First-principles data

Task: estimate the hybrid DFT (HSE06) result for a near-interface H_i at the GaN(0001)/Al$_{2}$SiO$_{5}$ interface (3.3 Å into the amorphous Al2SiO5 from interface 2, the N face, (000-1), of GaN against Al2SiO5, bonded to 1 O at charge +1, bonded to 2 Al at charge -1) (remark: one site in one model).
Answer: net spin moment, q = +1 0.00 Bohr magnetons, length of the shortest bond formed by the H atom, with O, charge state +1 0.979 angstrom and intrinsic atomic orbital (IAO) partial charge of H in charge state +1 0.41 e

Q: What does r2SCAN+rVV10 give for ClF$_{3}$/h-BN (freestanding monolayer) (coverage 0.74 per nm², intact)?
A: The net QTAIM charge of the adsorbate is -0.14 e and the VL shift upon adsorption is 0.48 eV.

Q: What does DFT (r2SCAN) give for a Zn atom (bonded to 4 O; 2.84 Å from the defect) at an O vacancy (charge +2; the missing O was bonded to 2 In and 2 Zn; nearest metals In at 2.3 Å, In at 2.5 Å, Zn at 2.5 Å, Zn at 2.7 Å and Zn at 2.8 Å) in amorphous In-Ga-Zn-O (In:Ga:Zn = 5:1:3) (remark: such values missed their lab check; a learned potential made the glass; includes a lasting rearrangement of the glass)?
A: The ⁶⁷Zn quadrupole coupling constant (C_Q) is 18.0 MHz and the asymmetry η$_{Q}$ of the quadrupole coupling tensor is 0.61.

Task: estimate the LC-ωPBE-D3(BJ)/SMD//B3LYP-D4 result for the aqueous cleavage of the Si-O bond of Si(OH)3-OTi(OH)3 (a cluster model of a silicate of Ti) by water (3 further explicit waters, in pure water, associative path) (remark: this method missed its lab check; the change with temperature is unreliable; the metal has fewer neighbors than in many solids, so may react far more easily than its film; the metal may hold too few waters; forms with a further bridge, which can be much lower, were left out).
Answer: log10(k$_{Eyring}$/s⁻¹) per bond at 80 °C in pure water 2.6 and log10(k$_{Eyring}$/s⁻¹) per bond at 160 °C in pure water 2.8

Task: estimate the r2SCAN on HSE06 geometries result for La on Hf's site next to a vacancy of O in HfSiO4 (I41/amd) (charge 0, spin 1/2, about Cs symmetry, nucleus: O with 1 Si at 1.62 Å and 2 Hf at 2.13 to 2.29 Å, 1.62 Å from the atom with the most spin, mean of 2 alike) (remark: this charge is never the stable one; in a test radical the isotropic part was over 25% off the all-electron value).
Answer: ¹⁷O A$_{iso}$ -35.4 MHz and anisotropic part b of the ¹⁷O hyperfine interaction (A∥ = a$_{iso}$ + 2b) -10.4 MHz

Q: What does hybrid DFT (HSE06) give for a B dopant on an O site in cubic La$_{2}$O$_{3}$ (with the pure elements as reservoirs) (remark: not checked against measurements)?
A: The E$_{f}$(q = -3, E$_{F}$ = E$_{VBM}$) is 21.95 eV.

Q: What does PBEsol on HSE06 geometries give for the complex formed by a B dopant on a Ga site and a Fe dopant on a Ga site in wurtzite GaN (P6$_{3}$mc) (charge 0, spin 5/2, about C1 symmetry, nucleus: B with 4 N at 1.65 to 1.68 Å, part of the defect, 3.12 Å from the atom with the most spin)?
A: The isotropic hyperfine parameter a for ¹¹B is 1.45 MHz, the ¹¹B anisotropic hyperfine constant b (A∥ = a + 2b) is 0.83 MHz, the e²qQ/h for ¹¹B is 0.12 MHz and the atomic spin population (Voronoi partitioning) is 0.013 electrons.

Task: estimate the LAK ΔSCF on r2SCAN geometries result for an O atom (neighbours Zn at 1.97 Å (which has 4 O), Zn at 2.00 Å (3 O), Zn at 2.06 Å (4 O), Zn at 2.16 Å (4 O); 1.76 Å from the defect) at an O vacancy holding one H (charge -1; as H on metal; the missing O was bonded to 1 Ga and 3 Zn; nearest metals Ga at 1.7 Å, Zn at 1.8 Å, Zn at 2.3 Å, Zn at 2.6 Å and Zn at 3.1 Å) in amorphous Ga-Zn-O with Ga:Zn = 1:5 (remark: not checked against measurements; a learned potential made the glass; it may ionize in a larger cell; metals trap two of the electrons, and in HSE06 such forms are almost never as stable as charge +1; without the cell's charged background, about 0.2 eV higher per unit of positive charge).
Answer: XPS chemical shift ΔE$_{b}$ of the O 1s level relative to its mean in the defect-free film -0.90 eV

Q: What does DD-PBE0 on HSE06 geometries give for the complex formed by a C dopant on an O site and an Y dopant on a Hf site in monoclinic HfO$_{2}$ (charge 0, spin 1/2, on the O site with 3 Hf at a mean 2.08 Å, about C1 symmetry, nucleus: Y with 6 O at 2.16 to 2.35 Å and 1 C at 2.83 Å, part of the defect, 2.83 Å from the atom with the most spin) (remark: the isotropic part lacks core polarization)?
A: The isotropic HFCC of ⁸⁹Y is 1.92 MHz and the ⁸⁹Y uniaxial hyperfine constant (A∥ − a$_{iso}$)/2 is -0.20 MHz.

Task: estimate the ωB97X-D3(BJ) result for the exchange reaction ZnCl$_{2}$(g) + SiH(CH$_{3}$)$_{3}$(g) → ZnHCl(g) + SiCl(CH$_{3}$)$_{3}$(g).
Answer: new Zn–H bond length in the first product 1.52 angstrom, Mayer bond order of the new Zn-H bond in the first product 0.96, first product's Hirshfeld charge on zinc 0.45 e, r(Si–Cl) for the bond formed in the second product 2.08 angstrom, Mayer bond order (MBO) of the newly formed Si–Cl bond in the second product 1.09 and Hirshfeld atomic charge of Si in the second reaction product 0.39 e

Q: What does transition-state theory on PBEsol give for a single Ni adatom at a close-packed step of Rh(100) (remark: the same calculation in r2SCAN+rVV10 missed its lab check on barriers)?
A: The interlayer mass-transport rate per path, hopping mechanism, downward, at 25 °C is 8.3e-08 s⁻¹, the interlayer mass-transport rate per path, hopping mechanism, downward, at 100 °C is 0.00074 s⁻¹, the interlayer mass-transport rate per path, hopping mechanism, downward, at 250 °C is 24 s⁻¹ and the interlayer mass-transport rate per path, hopping mechanism, downward, at 400 °C is 7400 s⁻¹.

Task: estimate the optB88-vdW//rev-vdW-DF2 result for the reaction Ru(CH2C(CH)CH2)(CO)3* → Ru(CO)3* + CH2C(CH)CH2* on Al/Ru-terminated RuAl(110) (remark: this method puts whole depositions too far uphill; a ligand is bound by another atom than usual).
Answer: reaction energy E$_{rxn}$, non-interacting separate adsorbates 0.39 eV

Q: What does r2SCAN+rVV10//rev-vdW-DF2 give for F/TaSi$_{2}$(10-12) (adatom, Si-terminated surface, preadsorbed Cl at 3.9 nm⁻²) (1.53 nm² cell) (remark: the same calculation in rev-vdW-DF2 missed its lab check on clean surfaces)?
A: The adsorption energy, with more negative values meaning stronger binding is -5.28 eV and the change in adsorption energy relative to the clean surface (positive = weaker binding) is -0.35 eV.

Q: What does DFT (r2SCAN) give for a Li dopant on a Te site in alpha-O$_{2}$Te?
A: The closest lithium–oxygen distance, charge state -1 is 1.89 angstrom, the distance of the Li atom from the lattice site, charge -1 is 0.33 angstrom, the closest lithium–oxygen distance, charge state -3 is 1.91 angstrom and the distance of the Li atom from the lattice site, charge -3 is 0.33 angstrom.

Task: estimate the DD-PBE0 on r2SCAN geometries result for Ni_i in amorphous La$_{2}$Si$_{2}$O$_{7}$ (charge +1, Fermi level at mid-gap, mean over cells' lowest sites) (remark: not checked against measurements; a learned potential made the glass; the glass settled further in some cells).
Answer: dissolution energy with respect to a free Ni atom -3.19 eV

Q: What does PBEsol ΔSCF on HSE06 geometries give for an added S atom (bonded to 1 Si at 2.03 Å; 1.8 Å into the amorphous SiO2 from the Si0.75Ge0.25/SiO2 interface at the channel's lower face) at a Si dangling bond (backed by two Ge and one O) with added S (charge -1; 0.9 Å into the amorphous SiO2 from the Si0.75Ge0.25/SiO2 interface at the channel's lower face) in a stack of HfO$_{2}$/SiO$_{2}$/strained-Si$_{0.75}$Ge$_{0.25}$(001) stack (Si in-plane lattice parameter) (remark: atoms' shifts narrowly missed their lab check; one small model of the interface; the alloy is an ordered stand-in)?
A: The S 2p3/2 BE referenced to the Si$_{0.75}$Ge$_{0.25}$ VBM (calibrated to a single experimental peak) is 160.31 eV.

Q: What does G0W0@ωB97X-D3(BJ)//ωB97X-D3(BJ) give for gaseous Al(EtCp)Me (name: (ethylcyclopentadienyl)(methyl)aluminium) (remark: not checked against measurements)?
A: The BE of occupied level 7 (levels counted from the highest, degeneracies grouped) is 12.3 eV, the BE of occupied level 8 (levels counted from the highest, degeneracies grouped) is 12.5 eV, the BE of occupied level 9 (levels counted from the highest, degeneracies grouped) is 13.0 eV, the BE of occupied level 10 (levels counted from the highest, degeneracies grouped) is 13.4 eV, the BE of occupied level 11 (levels counted from the highest, degeneracies grouped) is 13.5 eV and the BE of occupied level 12 (levels counted from the highest, degeneracies grouped) is 13.7 eV.

Task: estimate the DFT (r2SCAN) result for decohesion between adjacent (311) planes in C (Fd-3m) (cut between atomic planes 0.80 Å apart) (remark: not checked against measurements).
Answer: relaxed cleavage energy (sum over both faces, 1×1 cell) 12.81 J m-2, unrelaxed cleavage energy (total for both faces) 15.69 J m-2, peak tensile stress in unrelaxed cleavage 189.1 GPa, displacement jump at peak traction 0.55 angstrom and rigid W$_{sep}$ per broken bond 3.43 eV

Task: estimate the RPBE//r2SCAN+rVV10 result for the reaction AsHC(CH3)3* → AsH* + H* + CH2C(CH3)2(g) (β-hydride elimination; the group's β H atom goes to a surface P atom that is bonded to its site) at two bonded surface atoms (Ga-AsHC(CH3)3 and P-H) on otherwise unpassivated GaP(110) surface (1.25 nm² cell) (remark: not checked against measurements; a lower path may exist).
Answer: E$_{a}$ 2.32 eV and reverse barrier height with respect to the products in their adsorbed state 0.57 eV

Q: What does r2SCAN molecular dynamics give for the recoil ejection of GeCl from the surface of Si$_{0.5}$Ge$_{0.5}$ (100) (2×1) dimer-reconstructed surface, one H per dimer atom, partly Cl-substituted (4.9 Cl/nm² in place of H) (kick along the outward normal to the group GeCl as a whole, which has 2 Ge-Ge and 1 Ge-Si bonds to the surface and whose Ge lies 2.06 Å below the highest atom, 1.22 nm² cell at 0 K, one trajectory after a recoil of 7.038 eV)?
A: The increase in potential energy at t = 16.19 fs is 0.90 eV, the increase in potential energy at t = 31.59 fs is 2.37 eV, the increase in potential energy at t = 51.39 fs is 3.57 eV, the increase in potential energy at t = 75.59 fs is 4.17 eV, the increase in potential energy at t = 101.99 fs is 4.44 eV and the increase in potential energy at t = 134.99 fs is 4.99 eV.

Task: estimate the DFT (r2SCAN) result for Ta replacing W at the (103)[010] STGB in C11b WSi$_{2}$ (most stable site, one solute atom per 1.00 nm²).
Answer: minimum Ta-Si distance from the solute 2.61 angstrom, minimum Ta-W distance from the solute 3.20 angstrom, Bader partial charge of the Ta impurity atom 0.84 e and V$_{Vor}$(Ta solute) 13.7 Å3

Q: What does HISS give for H_i near SiO$_{2}$ on polar-face 4H-SiC (model 3) (1.7 Å into the 4H-SiC from interface 1, the Si face, (0001), of 4H-SiC against SiO2, bonded to 1 C at charge +1, bonded to 3 Si at charge -1) (remark: one site in one model; the same calculation in HSE06 missed its lab check)?
A: The E(+1/-1) − E$_{V}$ in terms of the 4H-SiC valence band edge is 2.33 eV.

Q: What does DD-r2SCAN give for the complex formed by an Al dopant on a Si site and an As dopant on a Si site in quartz (O$_{2}$Si) (P3$_{2}$21) (net spin 1 μB at charge -1 and 0 μB at charge -2) (remark: one charge is never the lowest (negative U); the pair isn't bound at some charges)?
A: The offset ΔQ of the potential energy curve minima for charge states -1 and -2 is 3.02 amu^½ Å and the max. atomic displacement, -1/-2 is 0.27 angstrom.

Q: What does r2SCAN+rVV10 give for Hf$_{0.25}$Zr$_{0.75}$O$_{2}$:Ge (Pca2₁, Ge on 3.12% of cation sites) (stress-free, one quasi-random Zr24Hf7GeO64 cell, uniform polarization reversal with oxygen crossing the cation planes, through Pbcm) (remark: this method missed its lab check; real films switch at far lower fields)?
A: The E$_{c}$ (intrinsic, max. path slope, forward) is 14.8 MV/cm and the intrinsic E$_{c}$ from the steepest slope of the path (backward) is 15.0 MV/cm.